First-principles data

Crystal	Case	Functional	Remark	Energy relative to AbbA BccB stacking [meV per unit cell]
2L InSe (parallel, AbbA BccB → AbbA CaaC midpoint)	bottom-up stacking notation, uppercase anions	HSE06-D3(BJ) on r2SCAN+rVV10 geometries	not checked against measurements; sensitive to the layer spacing, which this method didn't relax	29.64